Simulation summary

Ba2Cu [#38] by MS-B86bl => E_form 0.10 eV per atom